We ran WC on V<sub>3</sub>Ru<sub>2</sub> [P4/mmm, No. 123] (biaxially strained by +1% in the (110) plane) and found that its DOS within ~0.2 eV of E<sub>F</sub> is 1.189 states/eV per atom. We ran vdW-DF-cx on Ir<sub>3</sub>Pt<sub>4</sub>Cu [P4/mmm, No. 123] and found that its DOS within ~0.2 eV of E<sub>F</sub> is 1.365 states/eV per atom. We ran WC on CaNi<sub>4</sub>In<sub>2</sub>Sn [R-3m, No. 166] and found that its DOS within ~0.2 eV of E<sub>F</sub> is 0.528 states/eV per atom. We ran PBEsol on Zr2TaVGe2 [Immm] and found that its DOS within ~0.2 eV of E<sub>F</sub> is 0.510 states/eV per atom, its isotropic shear modulus μ (Hill approximation) is 82.50 GPa, its Hill Young's modulus E<sub>H</sub> is 211.4 GPa, its Hill-averaged Poisson ratio is 0.281, its polycrystalline longitudinal sound velocity is 5.492 km s⁻¹ and its transverse sound velocity v<sub>t</sub> of the polycrystalline aggregate is 3.030 km s⁻¹. When Lu<sub>3</sub>PBi<sub>2</sub> [P-3m1, No. 164] (in the unit cell of Y<sub>3</sub>PBi<sub>2</sub>) is calculated with MS0, the DOS within ~0.2 eV of E<sub>F</sub> is 0.195 states/eV per atom. When Zr3Nb3Ir2 [Pmm2] (+2.25% shear strain between [100] and [001]) is calculated with r²SCAN+rVV10+SOC, the DOS within ~0.2 eV of E<sub>F</sub> is 0.794 states/eV per atom. When MgCd<sub>2</sub>Hg<sub>2</sub>Se<sub>5</sub> [C2/m, No. 12] is calculated with r2SCAN, the DOS within ~0.2 eV of E<sub>F</sub> is 0.295 states/eV per atom. We ran r2SCAN on Ir<sub>7</sub>Ge [Fm-3m, No. 225] and found that its DOS within ~0.2 eV of E<sub>F</sub> is 0.680 states/eV per atom. When Cd<sub>4</sub>GeTe<sub>5</sub> [R-3m, No. 166] is calculated with HSE06, the DOS within ~0.2 eV of E<sub>F</sub> is 0.161 states/eV per atom. We ran optB88-vdW on GeSe [P6<sub>3</sub>/mmc, No. 194] (biaxially strained by -2.4% in the (10-10) plane) and found that its DOS within ~0.2 eV of E<sub>F</sub> is 0.172 states/eV per atom and its avg. Fermi velocity v<sub>F</sub> is 4.051 10⁵ m/s. We ran vdW-DF-cx on RhPt<sub>8</sub> [I4/mmm, No. 139] (ε_[001] = +1.5%, uniaxial) and found that its DOS within ~0.2 eV of E<sub>F</sub> is 1.916 states/eV per atom. When Mn<sub>2</sub>CoSi [F-43m, No. 216] is calculated with rev-vdW-DF2+SOC (remark: doubtful), the DOS within ~0.2 eV of E<sub>F</sub> is 0.798 states/eV per atom, the largest atomic spin magnetic moment is 2.848 μ_B and the maximum absolute local orbital moment is 0.036 μ_B.